Computed values

MACE-MPA-0+D3(BJ) (machine-learned potential) gives Zn4MgO5 (R3m) (+3% biaxial strain in the (0001) plane) an energy difference ΔE with respect to the unstrained lattice of 16.15 meV atom⁻¹ and a mean in-plane stress (negative in compression) of 6.899 GPa.

SevenNet-0 (machine-learned potential) gives PbTi3 (P6_3/mmc) (+1.2% biaxial strain in the (0001) plane) an energy difference ΔE with respect to the unstrained lattice of 2.023 meV atom⁻¹ and a mean in-plane stress (negative in compression) of 1.393 GPa.

PBE predicts that HgCdS2 (Pmm2) (-3% biaxial strain in the (100) plane, other dimensions held) has an energy difference ΔE with respect to the unstrained lattice of 19.63 meV atom⁻¹ and a mean in-plane stress (negative in compression) of -3.983 GPa.

SevenNet-0 (machine-learned potential) gives alpha-Si3N4 (P31c) (-3% uniaxial strain along [1-100]) an energy difference ΔE with respect to the unstrained lattice of 9.627 meV atom⁻¹ and a longitudinal stress in uniaxial tension (+) or compression (−) of -9.423 GPa.